DFT results

With harmonic transition-state theory on RPBE//rev-vdW-DF2, we obtain for *CHCHC → *CCHC + *H over Ru(0001) a log10(kf/s⁻¹) at 200 °C of 7.0, a log10(kf/s⁻¹) at 300 °C of 8.1, a log10(kf/s⁻¹) at 400 °C of 8.9 and a log10 of the site-normalized backward rate constant in s⁻¹ at unit coverages, 300 °C of 8.4.
With harmonic transition-state theory on rev-vdW-DF2, we obtain for NbCl* + H* → Nb* + HCl* on NbSi2 (10-12), Si-terminated surface (remark: this method missed its lab check on barriers) a log10(kf/s⁻¹) at 200 °C, per site at unit coverages of -16.0, a log10(kf/s⁻¹) at 300 °C, per site at unit coverages of -11.0 and a log10(kf/s⁻¹) at 400 °C, per site at unit coverages of -7.4.
Calculations on *SiI3 → *SiI2 + *I over Mo(321) with harmonic transition-state theory on r2SCAN+rVV10//rev-vdW-DF2 (remark: the same calculation in rev-vdW-DF2 missed its lab check on barriers; a reactant or product has no intact minimum; further bonds break past the saddle) yield a log10(kf/s⁻¹) at 200 °C of 12.1, a log10(kf/s⁻¹) at 300 °C of 12.1 and a log10(kf/s⁻¹) at 400 °C of 12.1.
Calculations on the loss of one H atom from adsorbed SiH2CH3 to the Co/Si-terminated CoSi(100) surface, leaving SiHCH3* and H* with harmonic transition-state theory on optB88-vdW//rev-vdW-DF2 (remark: the same calculation in rev-vdW-DF2 missed its lab check on barriers) yield a log10(kf/s⁻¹) at 200 °C of 11.7, a log10(kf/s⁻¹) at 300 °C of 11.9, a log10(kf/s⁻¹) at 400 °C of 12.1 and a log10 of the site-normalized backward rate constant in s⁻¹ at unit coverages, 300 °C of 11.9.
Calculations on the dissociation of adsorbed N(CH3)2 into adsorbed CH3NCH2 and H on Si/Ti-terminated C54 TiSi2(131) (a < b < c setting) with harmonic transition-state theory on RPBE//rev-vdW-DF2 yield a log10(kf/s⁻¹) at 200 °C of -2.8, a log10(kf/s⁻¹) at 300 °C of -0.4, a log10(kf/s⁻¹) at 400 °C of 1.4 and a log10 of the site-normalized backward rate constant in s⁻¹ at unit coverages, 300 °C of 3.4.
Calculations on H elimination from cyclo[C(CH)CCHCHCH]* to give cyclo[C(CH)CCCHCH]* + H* on the Si-terminated (011) face of PtSi (b < a < c) with harmonic transition-state theory on r2SCAN+rVV10//rev-vdW-DF2 (remark: the same calculation in rev-vdW-DF2 missed its lab check on barriers) yield a log10(kf/s⁻¹) at 200 °C of -10.6, a log10(kf/s⁻¹) at 300 °C of -6.6, a log10(kf/s⁻¹) at 400 °C of -3.7 and a log10 of the site-normalized backward rate constant in s⁻¹ at unit coverages, 300 °C of -2.7.
With harmonic transition-state theory on rev-vdW-DF2, we obtain for the reaction TiCpCl3* → Ti(cyclo[CCHCHCHCH])Cl3* + H* on Al-terminated γ-TiAl(110) (remark: this method missed its lab check on barriers) a log10(kf/s⁻¹) at 200 °C of 3.2, a log10(kf/s⁻¹) at 300 °C of 4.8, a log10(kf/s⁻¹) at 400 °C of 5.9, a log10 of the site-normalized backward rate constant in s⁻¹ at unit coverages, 300 °C of -2.1 and a base-10 logarithm of the reactive sticking coefficient at 300 °C of -4.3.
Calculations on the reaction Mo(N(CH3)2)* → Mo(CH3NCH2)* + H* on Si-terminated tetragonal MoSi2(112) with harmonic transition-state theory on RPBE//rev-vdW-DF2 (remark: the barrier may be too low, as DFT didn't follow the whole path) yield a log10(kf/s⁻¹) at 200 °C of 7.5, a log10(kf/s⁻¹) at 300 °C of 8.4, a log10(kf/s⁻¹) at 400 °C of 9.1 and a log10 of the site-normalized backward rate constant in s⁻¹ at unit coverages, 300 °C of 6.1.
Calculations on *AlI2 → *AlI + *I over Cu(111) with harmonic transition-state theory on r2SCAN+rVV10//rev-vdW-DF2 (remark: the same calculation in rev-vdW-DF2 missed its lab check on barriers; the saddle has no imaginary mode on a rigid slab) yield a log10(kf/s⁻¹) at 200 °C of 12.6, a log10(kf/s⁻¹) at 300 °C of 12.6, a log10(kf/s⁻¹) at 400 °C of 12.6 and a log10 of the site-normalized backward rate constant in s⁻¹ at unit coverages, 300 °C of 11.1.
With harmonic transition-state theory on RPBE//rev-vdW-DF2, we obtain for the reaction Ta((CH3)3CN)(N(CH3)2)* → Ta((CH3)3CN)* + N(CH3)2* on Al-terminated Al3Ta(110) (remark: an earlier saddle may be higher) a log10(kf/s⁻¹) at 200 °C of 1.2, a log10(kf/s⁻¹) at 300 °C of 3.2, a log10(kf/s⁻¹) at 400 °C of 4.7 and a log10 of the site-normalized backward rate constant in s⁻¹ at unit coverages, 300 °C of 8.4.
With harmonic transition-state theory on optB88-vdW//rev-vdW-DF2, we obtain for CH2* → CH* + H* over Ir(111) with a CH precoverage of 7.8 per nm² (A = 1.03 nm²) (remark: the same calculation in rev-vdW-DF2 missed its lab check on clean surfaces' barriers) a log10(kf/s⁻¹) at 200 °C of 9.9, a log10(kf/s⁻¹) at 300 °C of 10.5, a log10(kf/s⁻¹) at 400 °C of 10.9 and a log10 of the site-normalized backward rate constant in s⁻¹ at unit coverages, 300 °C of 8.4.
Calculations on the reaction HCHO* → HCO* + H* on Al/Sc-terminated Al3Sc(111) with harmonic transition-state theory on optB88-vdW//rev-vdW-DF2 (remark: the same calculation in rev-vdW-DF2 missed its lab check on barriers) yield a log10(kf/s⁻¹) at 200 °C of 4.4, a log10(kf/s⁻¹) at 300 °C of 5.9, a log10(kf/s⁻¹) at 400 °C of 7.0, a log10 of the site-normalized backward rate constant in s⁻¹ at unit coverages, 300 °C of 8.0 and a base-10 logarithm of the reactive sticking coefficient at 300 °C of 0.0.